When LiScInAl (Pmmm) is calculated with PET-OMAD-S (machine-learned potential) (remark: doubtful: it relaxed to a cell whose proportions differ from the given one's by over 8%), the incompressibility is 56 GPa. We ran MACE-MPA-0 (machine-learned potential) on TaPt6Ga (Cmmm) and found that its incompressibility is 251 GPa. We ran PBEsol on YIn2AlN4 (P4/mmm) and found that its incompressibility is 182 GPa. We ran PET-OMat-S (machine-learned potential) on Cu3PtZn (C2/c) and found that its incompressibility is 148 GPa. We ran HSE06 on Sc2Co3Al (P63/mmc) (remark: doubtful: a missing or small moment may come from starting with too little spin, or none) and found that its incompressibility is 143 GPa. When TiNi3Au2 (Cmmm) is calculated with PET-OMat-S (machine-learned potential), the incompressibility is 170 GPa. When Cd7MgS7Se (R3m) is calculated with SevenNet-l3i5 (machine-learned potential), the incompressibility is 52 GPa. We ran MACE-MPA-0 (machine-learned potential) on Ba2Pb2As2O (I4/mmm) and found that its incompressibility is 39 GPa.